First-principles data

Ni2Cu4Al9 [P-3m1], Ag substituting for Ni, 1 in 6 | r²SCAN | density of states within about 0.4 eV of the Fermi energy: 0.221 states/eV per atom
tetragonal PtNi3CuAl3 [No. 99], Fe substitutional on Pt, 1 in 4 | rev-vdW-DF2 | density of states within about 0.4 eV of the Fermi energy: 0.491 states/eV per atom | spin polarization around the Fermi energy: -14.81 % | net spin magnetization integrated over the cell: 2.207 μ_B | highest spin moment of any atom: 2.223 μ_B
WTiSn2S8 [C2/m] | HSE12s | density of states within about 0.4 eV of the Fermi energy: 0.320 states/eV per atom
FeNi4 [I4/m] | AM05 | density of states within about 0.4 eV of the Fermi energy: 1.185 states/eV per atom | spin polarization around the Fermi energy: -58.49 % | highest spin moment of any atom: 2.724 μ_B
monoclinic Pt3S2Se2Te2 [No. 8] | HSE06+D3(BJ) | density of states within about 0.4 eV of the Fermi energy: 0.172 states/eV per atom
trigonal Fe2Si [No. 164], Ti substitutional on Fe (next to 2 Fe and 6 Si), 1 in 24 | r²SCAN (remark: doubtful) | density of states within about 0.4 eV of the Fermi energy: 0.473 states/eV per atom | spin polarization around the Fermi energy: 7.01 % | net spin magnetization integrated over the cell: 26.3 μ_B | highest spin moment of any atom: 2.788 μ_B
HfSnPt2Se8 [C2/m], neutral Se vacancy (site 1 of 4), 24-atom cell | optB88-vdW | density of states within about 0.4 eV of the Fermi energy: 0.332 states/eV per atom
rhombohedral Ti3GaC [No. 166], Al substitutional on Ga, 1 in 7 | r²SCAN+SOC | density of states within about 0.4 eV of the Fermi energy: 0.637 states/eV per atom
C15 NbCr2 [Fd-3m], Sn substituting for Nb, 1 in 8 | HSE | density of states within about 0.4 eV of the Fermi energy: 0.551 states/eV per atom
tetragonal TbFe2Si2 [No. 139], Al substitutional on Si, 1 in 10 | GGA-PBEsol (remark: not the ground state) | density of states within about 0.4 eV of the Fermi energy: 1.840 states/eV per atom | spin polarization around the Fermi energy: -60.57 % | net spin magnetization integrated over the cell: 32.81 μ_B | highest spin moment of any atom: 5.965 μ_B
MnPt2Ni5 [Pmmm], neutral Pt-on-Mn antisite, 32-atom cell | GGA-PBEsol | density of states within about 0.4 eV of the Fermi energy: 1.475 states/eV per atom | spin polarization around the Fermi energy: -22.12 % | net spin magnetization integrated over the cell: 22.8 μ_B | highest spin moment of any atom: 3.283 μ_B
rhombohedral VB3 [No. 166] | r²SCAN | density of states within about 0.4 eV of the Fermi energy: 0.197 states/eV per atom
rhombohedral TiNb2Ru4Al [No. 166], neutral antisite Nb on the Ti sublattice, 32-atom cell | HSE | density of states within about 0.4 eV of the Fermi energy: 0.282 states/eV per atom
monoclinic Zr3Ti3NbN7 [No. 8] | r²SCAN+rVV10 | density of states within about 0.4 eV of the Fermi energy: 0.382 states/eV per atom
trigonal Ba3ScHf2O9 [No. 164], Nb substitutional on Hf, 1 in 4 | r²SCAN | density of states within about 0.4 eV of the Fermi energy: 0.479 states/eV per atom
tetragonal MgLa2Y [No. 99], Hf substitutional on Y, 1 in 8 | HSE (remark: doubtful: the cells may differ in a second way, such as a distortion that only some of them made, so their differences needn't come from the stated change) | density of states within about 0.4 eV of the Fermi energy: 0.984 states/eV per atom
monoclinic IrInO4 [No. 13], neutral missing Ir atom, 24-atom cell | rev-vdW-DF2 | density of states within about 0.4 eV of the Fermi energy: 0.671 states/eV per atom
NbMo11Al4 [I-42m] | WC | density of states within about 0.4 eV of the Fermi energy: 0.426 states/eV per atom
tetragonal Sc5RuAu4 [No. 123] | GGA-PBEsol | density of states within about 0.4 eV of the Fermi energy: 0.720 states/eV per atom | VRH shear modulus G: 40.69 GPa | E_VRH: 110.0 GPa | elastic tensor component C11: 170.3 GPa | elastic tensor component C12: 95.27 GPa | elastic tensor component C13: 107.8 GPa
rhombohedral AuSn3Te4 [No. 160], neutral antisite Te on the Au sublattice, 32-atom cell | AM05 | density of states within about 0.4 eV of the Fermi energy: 0.320 states/eV per atom
La8GeSe7 [I4/mmm], neutral H interstitial, 32-atom cell | r²SCAN | density of states within about 0.4 eV of the Fermi energy: 0.505 states/eV per atom
tetragonal ScFeC2 [No. 129], Mo substitutional on Fe, 1 in 8 | HSE | density of states within about 0.4 eV of the Fermi energy: 0.264 states/eV per atom | spin polarization around the Fermi energy: -12.12 % | net spin magnetization integrated over the cell: 11.07 μ_B | highest spin moment of any atom: 2.221 μ_B
trigonal TaWC [No. 164], neutral missing C atom (next to 6 W), 48-atom cell | r²SCAN+SOC | density of states within about 0.4 eV of the Fermi energy: 0.329 states/eV per atom
tetragonal Ba2CaMg3 [No. 123], neutral B in an interstitial position, 24-atom cell | HISS | density of states within about 0.4 eV of the Fermi energy: 0.732 states/eV per atom